r2SCAN ΔSCF on r2SCAN+rVV10 geometries predicts that an N atom (bonded to 2 C and Ta) of intact adsorbed Ta(NtBu)(NEt2)3 on pristine molybdenum (110) substrate (0.65 nm⁻² coverage) (remark: not checked against measurements) has a core-level N 1s binding-energy shift (relative to N bonded to 2 C and Ta in gaseous Ta(NtBu)(NEt2)3, after adding the adsorbate-free surface's work function) of -0.27 eV, an initial-state part of the N 1s shift (relative to N bonded to 2 C and Ta in gaseous Ta(NtBu)(NEt2)3, after adding the adsorbate-free surface's work function) of 1.42 eV and a final-state (screening) part of the N 1s shift (relative to N bonded to 2 C and Ta in gaseous Ta(NtBu)(NEt2)3, after adding the adsorbate-free surface's work function) of -1.69 eV.
r2SCAN+rVV10 gives a parallel bilayer of CdI2-type ZnCl2 on GaS with its upper layer shifted 5/12 of the cell's long diagonal from AbbA AbC stacking (sites lettered from the bottom, anions in capitals, strained to a common lattice, AbbA BcA is at 1/3) (remark: not checked against measurements) a stacking energy relative to AbbA BcA of 6.23 meV per unit cell, an interlayer distance between facing atomic planes of 3.219 Å and an electrostatic potential jump from the vacuum below to the vacuum above of 70.1 mV.
r2SCAN with semicore states gives an O atom (bonded to 2 Ga and 1 Zn at 1.81 to 1.93 Å) in amorphous gallium zinc oxide with an atomic Ga:Zn ratio of 2:1 (non-defective cell, melt-quench realization 5) (remark: such values missed their lab check; a learned potential made the glass) a ¹⁷O NMR quadrupolar coupling parameter C_Q of 4.90 MHz.
HSE06 hybrid DFT gives interstitial N near the interface of amorphous HfO2 on amorphous InGaZn4O7 (0.6 Å into the amorphous HfO2 from interface 2, bonded to 3 O at charge +5, bonded to 1 Hf + 1 In + 1 O + 1 Zn at charge -1) (remark: one site in one model; one charge is only metastable; includes a wider rearrangement of the stack; its depth differs with its charge; this method missed its lab check; includes rebonding) a mass-weighted displacement ΔQ between charge states +2 and +1 of 22.1 amu^½ Å.
PBEsol ΔSCF on r2SCAN+rVV10 geometries predicts that an N atom (in C6H14N; bonded to 2 C, and to 2 Zn of the surface) of the adsorbed product of the step SiH3* → SiH2* + H* (earlier: SiH3(NiPr2) dissociates at its bond to NiPr2) on clean wurtzite ZnO(10-10) (0.75 nm⁻² coverage) (remark: not checked against measurements; the product may have lower forms) has a chemical shift of the nitrogen 1s binding energy relative to nitrogen bound to 2 C and Si in SiH3(NiPr2) vapour of -0.96 eV.
HSE06-D3(BJ)//r2SCAN+rVV10 gives the reaction OH* + aniline → NHPh* + H2O (surface group's replacement) on hydroxylated h-La2O3(0001) with 10.0 OH/nm² (slab model with a 1.20 nm² lateral cell) (remark: not checked against measurements) a best-site reaction energy including product desorption, from separated reactants to separated products (best of the sites found) of 0.09 eV.
r2SCAN+rVV10 predicts that the etch step (*O)2SiF2 + HF(g) + HF(g) → (*O)SiF3 + *OH + HF(g) (HF breaking the Si-O back bond, with a second HF as the proton's relay; once the site has reacted with 1 HF) on a-SiO2 with a free-OH surface coverage of 1.4 groups/nm² (site: Si, initial bonds: F 1.58 Å, F 1.58 Å, O 1.59 Å, O 1.61 Å, bond broken: 1.59 Å, cell area: 1.45 nm²) (remark: one patch of a glass that a learned potential made; one site of one small amorphous model; the surface is metastable, as it has a lower form) has a ΔE_ZPE (coadsorption of both molecules, before reaction) of 0.16 eV.
ωB97X-D3(BJ) predicts that the gas-phase protolysis InCl2F + HCl → InCl3 + HF has a length of the first reactant's indium–fluorine bond undergoing reaction of 1.93 Å, a Mayer bond order of the first reactant's reacting indium–fluorine bond of 0.88, a Hirshfeld charge of In in the first reactant of 0.77 e, a bond distance d(H–Cl) (reactant 2, reacting bond) of 1.28 Å and a H-Cl Mayer BO (reacting bond, reactant 2) of 0.99.